First-principles data

Within r2SCAN, Sr5SnSi2 (space group I4/mcm, no. 140) is found to have an imaginary part of the dielectric constant due to interband transitions at 3 eV of 11 and an imaginary part of the dielectric constant due to interband transitions at 5 eV of 5.3.
Within r2SCAN, BaZnGa (space group P-6m2, no. 187) is found to have a formation enthalpy of -0.37 eV atom⁻¹.
Tl3MnSc3S8 (space group R-3m, no. 166) was studied in r2SCAN, where its density of states at the Fermi level equals 0.026 per eV per atom.
Within r2SCAN, NbVWMo (space group F-43m, no. 216) is found to have a n(Nb 4d) per atom summed over filled states of 4.4, a centre of gravity of the occupied Nb 4d states with respect to the Fermi energy of -2.07 eV, a n(V 3d) per atom summed over filled states of 3.9, a centre of gravity of the occupied V 3d states with respect to the Fermi energy of -1.34 eV, a n(W 5d) per atom summed over filled states of 4.9 and a centre of gravity of the occupied W 5d states with respect to the Fermi energy of -2.30 eV.
BaPt6Si4 (space group P1) was studied in r2SCAN, where its real part of the dielectric function at 633 nm equals -0.78 and its imaginary part of the dielectric function at 633 nm equals 17.
SrBi2FeO6 (space group R3, no. 146) was studied in r2SCAN+U, where its DOS at EF with SOC equals 0.04 per eV per atom.
Nd2Ni12P7 (space group P-6, no. 174) was studied in r2SCAN, where its V/N equals 12.6 Å3/atom.
Within r2SCAN, Sc2ZrCuO (space group P4/mmm, no. 123) is found to have a V/N of 16.3 Å3/atom.
Within r2SCAN, KCrP2S7 (space group C2, no. 5) is found to have a shortest P–S bond length of 2.01 Å, a shortest Cr–S bond length of 2.41 Å and a shortest K–S bond length of 3.37 Å.
Within r2SCAN+rVV10, C16H10CdN6S2 (space group P-1, no. 2) is found to have a bulk elastic modulus of 21 GPa.
Zr4TcZn3 (space group P4/mmm, no. 123) was studied in r2SCAN, where its shortest Zr–Tc bond length equals 2.83 Å and its shortest Zr–Zn bond length equals 2.88 Å.
Within r2SCAN, Y2PdCu2 (space group C2/m, no. 12) is found to have an imaginary part of the dielectric constant due to interband transitions at 3 eV of 9.9 and an imaginary part of the dielectric constant due to interband transitions at 5 eV of 5.3.